ωB97X-D3(BJ) predicts that the gas-phase protolysis NbCl4I + HI → NbCl3I2 + HCl has a r(Nb–Cl) of the reacting bond in the first reactant of 2.30 Å, a Nb–Cl Mayer bond order in the first reactant (reacting bond) of 1.15, a q_Hirshfeld(Nb) in the first reactant of 0.68 e, a length of the reacting H–I bond in the second reactant of 1.61 Å and a Mayer bond order of the second reactant's reacting hydrogen–iodine bond of 0.99.